First-principles data

r2SCAN+rVV10 run on Bi2Se3 in Pnma, No. 62, (100) face finished: IP = 5.54 eV